First-principles data

formula & symmetry & method & result \\
\hline
Ca1 In2 Te4 & I4/m & r²SCAN+rVV10 & average Bader volume of Ca 18.1 Å³; average Bader volume of In 22.0 Å³; average Bader volume of Te 47.3 Å³ \\
F6 Os1 Yb1 & Fm-3m & r2SCAN meta-GGA & average Bader volume of Yb 13.4 Å³; average Bader volume of Os 13.3 Å³; average Bader volume of F 16.3 Å³ \\
As2 Ca1 Sr1 & P-62m & r²SCAN+rVV10 & average Bader volume of Sr 19.8 Å³; average Bader volume of Ca 15.7 Å³; average Bader volume of As 38.9 Å³ \\
Mo3 Ta4 & C2/m & r2SCAN meta-GGA & average Bader volume of Ta 16.3 Å³; average Bader volume of Mo 17.6 Å³ \\
Cl11 K1 Nb2 & P-1 & r²SCAN+rVV10 & average Bader volume of K 21.0 Å³; average Bader volume of Nb 10.9 Å³; average Bader volume of Cl 29.8 Å³ \\
Ag1 Ge4 Pt2 & C2/m & r2SCAN meta-GGA & average Bader volume of Pt 21.3 Å³; average Bader volume of Ag 20.1 Å³; average Bader volume of Ge 16.9 Å³ \\
Ca2YMgS4 & P2/m & r2SCAN meta-GGA & average Bader volume of Ca 13.1 Å³; average Bader volume of Y 14.9 Å³; average Bader volume of Mg 6.0 Å³; average Bader volume of S 30.5 Å³ \\
C16H17AlBrNS & P-1 & r²SCAN+rVV10 & average Bader volume of N 14.0 Å³; average Bader volume of H 6.8 Å³; average Bader volume of Al 4.8 Å³; average Bader volume of C 11.4 Å³; average Bader volume of S 25.4 Å³; average Bader volume of Br 34.1 Å³ \\
Ag1 F6 Fr3 & C2/m & r2SCAN meta-GGA & average Bader volume of Fr 40.0 Å³; average Bader volume of Ag 12.5 Å³; average Bader volume of F 16.9 Å³ \\
Ba1 S2 Se1 & C2/c & r²SCAN+rVV10 & average Bader volume of Ba 26.5 Å³; average Bader volume of Se 26.6 Å³; average Bader volume of S 28.9 Å³ \\
Ag4 S8 Sb3 & R-3m & r2SCAN meta-GGA & average Bader volume of Ag 20.0 Å³; average Bader volume of Sb 18.3 Å³; average Bader volume of S 25.4 Å³ \\
Ni1 Pt1 Zr1 & Cmcm & r2SCAN meta-GGA & average Bader volume of Zr 13.1 Å³; average Bader volume of Ni 13.9 Å³; average Bader volume of Pt 20.1 Å³ \\
BaAgGe & Imm2 & r2SCAN meta-GGA & average Bader volume of Ba 26.8 Å³; average Bader volume of Ag 25.6 Å³; average Bader volume of Ge 27.1 Å³ \\
Rh2 Sr3 Zn3 & Pnma & r2SCAN meta-GGA & average Bader volume of Sr 20.8 Å³; average Bader volume of Rh 28.8 Å³; average Bader volume of Zn 23.7 Å³ \\
Cr1 Mn4 Ti3 & P4/mmm & r2SCAN meta-GGA & average Bader volume of Ti 10.5 Å³; average Bader volume of Cr 13.3 Å³; average Bader volume of Mn 16.4 Å³ \\
Ru5 Si3 & Cm & r2SCAN meta-GGA & average Bader volume of Ru 15.2 Å³; average Bader volume of Si 9.7 Å³ \\
Rb3CrH6 & Fm-3m & r2SCAN meta-GGA & average Bader volume of Rb 28.0 Å³; average Bader volume of Cr 11.5 Å³; average Bader volume of H 12.7 Å³ \\
Au1 Rh3 Y2 & R-3m & r2SCAN meta-GGA & average Bader volume of Y 15.0 Å³; average Bader volume of Rh 19.5 Å³; average Bader volume of Au 21.1 Å³ \\
Bi1 Pd4 & Imma & r2SCAN meta-GGA & average Bader volume of Pd 16.5 Å³; average Bader volume of Bi 18.9 Å³ \\
Co1 Na5 O4 & Pbca & r²SCAN+U & average Bader volume of Na 9.0 Å³; average Bader volume of Co 10.0 Å³; average Bader volume of O 20.0 Å³ \\
Cs6H2Br3Cl & C2/m & r²SCAN+rVV10 & average Bader volume of Cs 41.7 Å³; average Bader volume of H 23.5 Å³; average Bader volume of Br 47.5 Å³; average Bader volume of Cl 38.6 Å³ \\
BaZnMn2F8 & P2/m & r²SCAN+U & average Bader volume of Ba 23.7 Å³; average Bader volume of Zn 8.9 Å³; average Bader volume of Mn 11.0 Å³; average Bader volume of F 14.9 Å³ \\
Sr2PdAu2 & C2/m & r2SCAN meta-GGA & average Bader volume of Sr 20.0 Å³; average Bader volume of Pd 26.7 Å³; average Bader volume of Au 33.2 Å³ \\
As2 Cu2 La1 & P4/nmm & r2SCAN meta-GGA & average Bader volume of La 21.5 Å³; average Bader volume of Cu 13.7 Å³; average Bader volume of As 21.8 Å³ \\
As1 O4 P1 & P21/m & r²SCAN+rVV10 & average Bader volume of As 14.3 Å³; average Bader volume of P 2.8 Å³; average Bader volume of O 14.6 Å³ \\
Pd5 Pt5 Ti2 & C2/m & r2SCAN meta-GGA & average Bader volume of Ti 9.0 Å³; average Bader volume of Pd 14.9 Å³; average Bader volume of Pt 17.4 Å³ \\
C16H18Au2Cl2S2 & P21/c & r²SCAN+rVV10 & average Bader volume of Au 33.0 Å³; average Bader volume of C 10.3 Å³; average Bader volume of H 6.3 Å³; average Bader volume of S 21.2 Å³; average Bader volume of Cl 31.2 Å³ \\
Bi1 Fe1 Mn1 O6 Sr1 & R3 & r²SCAN+U & average Bader volume of Sr 15.1 Å³; average Bader volume of Bi 17.0 Å³; average Bader volume of Mn 6.7 Å³; average Bader volume of Fe 7.3 Å³; average Bader volume of O 11.8 Å³ \\
C7H7KO6S & P-1 & r²SCAN+rVV10 & average Bader volume of K 19.9 Å³; average Bader volume of H 4.1 Å³; average Bader volume of C 9.4 Å³; average Bader volume of O 17.7 Å³; average Bader volume of S 5.1 Å³ \\
rock salt SnTe & Fm-3m & r²SCAN+rVV10 & average Bader volume of Sn 25.8 Å³; average Bader volume of Te 37.6 Å³ \\
Cl1 Cs1 O3 & R3m & r2SCAN meta-GGA & average Bader volume of Cs 35.7 Å³; average Bader volume of Cl 12.1 Å³; average Bader volume of O 16.8 Å³ \\
Fr2 I6 V1 & R-3m & r²SCAN+U+rVV10 & average Bader volume of Fr 41.9 Å³; average Bader volume of V 11.5 Å³; average Bader volume of I 46.4 Å³ \\